Computed values

| Compound | Space group | System | Method | Remark | Result |
|---|---|---|---|---|---|
| sinoite (Si$_2$N$_2$O) | - | Ti at the Si position (Ti$_{\mathrm{Si}}$), total spin moment of 0 μB in the 0 charge state and 1 μB in the -1 charge state | HISS | such barriers missed their lab check, and real ones can be far lower | classical barrier for electron capture at charge state 0 (configuration-coordinate diagram) 0.93 eV; Marcus electron-capture barrier, q = 0 0.83 eV |
| cubic Y2O3 | Ia-3 | vanadium (V, which isn't a vacancy) on Y's site, on the Y site with 6 O neighbours at a mean 2.28 Å, net spin 1 μB at charge +1 and 2 μB at charge 0 | HISS | a real capture probably passes through an excited state; the carrier changes its orbital on the way; such barriers missed their lab check, and real ones can be far lower | classical barrier for electron capture at charge state +1 (configuration-coordinate diagram) 1.04 eV; Marcus electron-capture barrier, q = +1 1.07 eV |
| ZB GaAs | - | H–N complex (H$_{\mathrm{i}}$–N$_{\mathrm{As}}$), total spin moment of 0 μB in the +1 charge state and 1 μB in the 0 charge state | r2SCAN | such barriers missed their lab check, and real ones can be far lower | classical barrier for electron capture at charge state +1 (configuration-coordinate diagram) 0.01 eV; Marcus electron-capture barrier, q = +1 0.01 eV; Marcus barrier height for hole trapping at the defect with charge 0 0.08 eV |
| wurtzite AlN | - | vacancy–Ca complex (V$_{\mathrm{N}}$–Ca$_{\mathrm{Al}}$), total spin moment of 1 μB in the +1 charge state and 0 μB in the 0 charge state | r2SCAN | from an extrapolated curve; such barriers missed their lab check, and real ones can be far lower | classical thermal barrier for hole capture from the 1D configuration-coordinate model, starting charge state 0 0.01 eV |
| β-Si$_3$N$_4$ | P6$_3$/m, No. 176 | H–O complex (H$_{\mathrm{i}}$–O$_{\mathrm{N}}$), at the N site with 3 Si neighbors (average distance 1.73 Å), spin moment 0 μB in the +2 charge state and 1 μB in the +1 charge state | HISS | one charge is never the lowest (negative U); the pair isn't bound at some charges; the carrier changes its orbital on the way; such barriers missed their lab check, and real ones can be far lower | classical thermal barrier for hole capture from the 1D configuration-coordinate model, starting charge state +1 1.78 eV |
| monoclinic HfO$_2$ | P2$_1$/c, No. 14 | vacancy–Mg complex (V$_{\mathrm{O}}$–Mg$_{\mathrm{Hf}}$), at the O site with 3 Hf neighbors (average distance 2.08 Å), spin moment 0 μB in the +2 charge state and 1 μB in the +1 charge state | DD-r2SCAN | one charge is never the lowest (negative U); the carrier changes its orbital on the way; one vibration describes it poorly; the host also self-traps holes; such barriers missed their lab check, and real ones can be far lower | classical thermal barrier for hole capture from the 1D configuration-coordinate model, starting charge state +1 0.50 eV |
| rutile TiO$_2$ | - | Fe at the Ti position (Fe$_{\mathrm{Ti}}$), total spin moment of 5 μB in the -1 charge state and 4 μB in the -2 charge state | r2SCAN | depends on the cell's size; the host also self-traps holes; such barriers missed their lab check, and real ones can be far lower | classical thermal barrier for hole capture from the 1D configuration-coordinate model, starting charge state -2 0.65 eV |
| monoclinic ZrO2 | P21/c | Ni on Zr's site, net spin 1 μB at charge -1 and 2 μB at charge -2 | HISS | such barriers missed their lab check, and real ones can be far lower | classical barrier for electron capture at charge state -1 (configuration-coordinate diagram) 1.68 eV; Marcus electron-capture barrier, q = -1 2.02 eV |
| β-Ga$_2$O$_3$ | C2/m, No. 12 | O–H complex (O$_{\mathrm{i}}$–H$_{\mathrm{i}}$), net magnetization 1 μB (q = 0), 0 μB (q = -1), metastable geometry for q = 0 | HSE06 | one charge is never the lowest (negative U); the carrier changes its orbital on the way; such barriers missed their lab check, and real ones can be far lower | classical barrier for electron capture at charge state 0 (configuration-coordinate diagram) 0.00 eV; Marcus electron-capture barrier, q = 0 0.04 eV |
| InGaZnO$_4$ | P2/m, No. 10 | O–Ga complex (O$_{\mathrm{i}}$–Ga$_{\mathrm{Zn}}$), cation-ordered cell, M = 0 μB at charge +1, M = 1 μB at charge 0, metastable structure in charge state +1 | DD-r2SCAN | a lower electronic state was found; one charge is never the lowest (negative U); the pair isn't bound at some charges; one vibration describes it poorly; such barriers missed their lab check, and real ones can be far lower | classical thermal barrier for hole capture from the 1D configuration-coordinate model, starting charge state 0 0.05 eV |
| diamond-cubic Ge | Fd-3m | As on Ge's site next to Bi on Ge's site, net spin 1 μB at charge +1 and 0 μB at charge 0 | HISS | one charge is never the lowest (negative U); it has rearranged away from the named sites; one vibration describes it poorly; such barriers missed their lab check, and real ones can be far lower | classical thermal barrier for hole capture from the 1D configuration-coordinate model, starting charge state 0 0.04 eV |
| θ-Al$_2$O$_3$ | - | Si at the Al position (Si$_{\mathrm{Al}}$), at the Al site with 4 O neighbors (average distance 1.77 Å), spin moment 0 μB in the +1 charge state and 1 μB in the 0 charge state | HISS | one charge is never the lowest (negative U); from an extrapolated curve; such barriers missed their lab check, and real ones can be far lower | classical barrier for electron capture at charge state +1 (configuration-coordinate diagram) 0.38 eV; Marcus electron-capture barrier, q = +1 0.38 eV; Marcus barrier height for hole trapping at the defect with charge 0 1.67 eV |